Computed values

NiAs-type IrSn, -0.8% (0001) biaxial strain by r2SCAN meta-GGA => in-plane ρλ product 9.853 10⁻¹⁶ Ω m², product of resistivity and electron mean free path along the c direction 14.84 10⁻¹⁶ Ω m², strain-induced change in total energy 2.038 meV/atom, average in-plane stress (tensile positive) -2.101 GPa